Computed values

formula & case & functional & remark & result \\
\hline
glassy La$_2$Si$_2$O$_7$ & reaction Si-O + HCl → Si-Cl + H-O of one molecule with one Si-O bond, Si–O bond length 1.69 Å (typical), attacked Si with 4 O neighbours, leaving O with 2 Si and 1 La neighbours at 90° and 135° to the bond, molecule absent & r2SCAN+rVV10 & a learned potential made the glass & Bader charge on the attacked Si atom 3.20 e; atoms-in-molecules (AIM) net charge of the leaving oxygen -1.65 e \\
hydrogenated amorphous silicon, with 10% H (modelled as H12Si108) & reaction Si-Si + CH3OH → Si-OCH3 + H-Si of one molecule with one Si-Si bond, at one 2.38 Å bond picked as typical, with the attacked Si bonded to 4 Si, and the leaving Si to 4 Si at angles of 96°, 110° and 131° to the bond, before the molecule comes & r2SCAN+rVV10 & a learned potential made the glass & Bader charge on the attacked Si atom 0.02 e; atoms-in-molecules (AIM) net charge of the leaving silicon 0.14 e \\
amorphous SiOCN network in which 11% of the atoms are hydrogen (simulation cell Si$_{40}$O$_{40}$N$_{18}$C$_{10}$H$_{14}$) & reaction Si-O + H2S → Si-SH + H-O of one molecule with one Si-O bond, transition state for one 1.63 Å Si–O bond chosen for a low TS energy, attacked Si bonded to 4 O, leaving O bonded to 2 Si with a bond angle of 144° & r2SCAN+rVV10 & the glass is a bond-switching model & Bader charge on the attacked Si atom 3.17 e; atoms-in-molecules (AIM) net charge of the leaving oxygen -1.52 e; partial charge (Bader) on the molecule's S -0.50 e; Bader charge on the transferred H atom 0.52 e \\
hydrogenated amorphous SiC with 42 atomic percent hydrogen (simulated as Si$_{40}$C$_{44}$H$_{60}$) & reaction Si-Si + CH3OH → Si-OCH3 + H-Si of one molecule with one Si-Si bond, at one 2.39 Å bond picked for a low transition state, with the attacked Si bonded to 2 C and 2 Si, and the leaving Si to 1 H, 2 C and 1 Si at angles of 98°, 116° and 116° to the bond, with the molecule beside it, before it reacts & r2SCAN+rVV10 & the glass is a bond-switching model & Bader charge on the attacked Si atom 1.52 e; atoms-in-molecules (AIM) net charge of the leaving silicon 2.01 e; partial charge (Bader) on the molecule's O -1.20 e; Bader charge on the transferred H atom 0.61 e \\
amorphous silicon oxycarbide with 9% C and no H (modelled as Si42C10O64) & reaction Si-C + HBr → Si-Br + H-C of one molecule with one Si-C bond, at one 1.97 Å bond picked for a low transition state, with the attacked Si bonded to 2 O and 2 C, and the leaving C to 4 Si at angles of 84°, 104° and 129° to the bond, in the product & r2SCAN+rVV10 & the glass is a bond-switching model & Bader charge on the attacked Si atom 2.93 e; atoms-in-molecules (AIM) net charge of the leaving carbon -2.17 e; partial charge (Bader) on the molecule's Br -0.61 e; Bader charge on the transferred H atom 0.06 e \\
OSG (SiCOH) with one methyl group per Si atom (modeled as Si$_{22}$C$_{22}$O$_{33}$H$_{66}$) & reaction Si-O + CH3OH → Si-OCH3 + H-O of one molecule with one Si-O bond, for a single Si–O bond of 1.63 Å chosen as representative, the attacked Si having 3 O and 1 C nearest neighbours and the leaving O having 2 Si subtending 148°, molecule adjacent prior to reaction & r2SCAN+rVV10 & the glass is a bond-switching model & Bader charge on the attacked Si atom 3.15 e; atoms-in-molecules (AIM) net charge of the leaving oxygen -1.65 e; partial charge (Bader) on the molecule's O -1.19 e; Bader charge on the transferred H atom 0.63 e \\
glassy MgSiO$_3$ & reaction Si-O + H2 → Si-H + H-O of one molecule with one Si-O bond, Si–O bond length 1.68 Å (typical), attacked Si with 4 O neighbours, leaving O with 2 Si and 1 Mg neighbours at 90° and 154° to the bond, molecule absent & r2SCAN+rVV10 & a learned potential made the glass & Bader charge on the attacked Si atom 3.23 e; atoms-in-molecules (AIM) net charge of the leaving oxygen -1.66 e \\
BSG dielectric containing four boron atoms per 15 silicon atoms (represented by Si$_{30}$B$_8$O$_{72}$) & reaction Si-O + NH3 → Si-NH2 + H-O of one molecule with one Si-O bond, at one 1.63 Å bond picked for a low transition state and for a low product, with the attacked Si bonded to 4 O, and the leaving O to 1 B and 1 Si at an angle of 137° to the bond, with the molecule beside it, before it reacts & r2SCAN+rVV10 & the glass is a bond-switching model & Bader charge on the attacked Si atom 3.26 e; atoms-in-molecules (AIM) net charge of the leaving oxygen -1.62 e; partial charge (Bader) on the molecule's N -1.39 e; Bader charge on the transferred H atom 0.48 e \\
glassy Si$_4$O$_5$N$_2$ & reaction Si-N + H2 → Si-H + H-N of one molecule with one Si-N bond, at one 1.84 Å bond picked for a low transition state and for a low product, with the attacked Si bonded to 3 O and 1 N, and the leaving N to 3 Si at angles of 110° and 142° to the bond, in the product & r2SCAN+rVV10 & a learned potential made the glass & Bader charge on the attacked Si atom 3.13 e; atoms-in-molecules (AIM) net charge of the leaving nitrogen -1.99 e; AIM charge on the attacking hydrogen atom from the reactant molecule -0.68 e; Bader charge on the transferred H atom 0.46 e \\